NaAgCdGeO4 in I-4 by DFT-r2SCAN -> volume 15 Å³ per atom
KTlS5 in Cm by DFT-HSE06 -> theoretical direct gap Eg,dir 2.651 eV